First-principles data

[r2SCAN on r2SCAN+rVV10 geometries] a-Si3N4 surface at coverages of 4.3 nm⁻² for NH2 and 4.3 nm⁻² for NH, surface N atom (bonded to H and Si, and to O of the adsorbate; 0.6 Å below the adsorbate-free surface's top heavy atom) beside adsorbed atomic O, surface concentration Γ = 0.86 nm⁻² (remark: one small patch, and a learned potential made the glass; the surface is metastable, as it has a lower form; a bond of the surface opens): ground-state q_Bader(N) = -0.99 e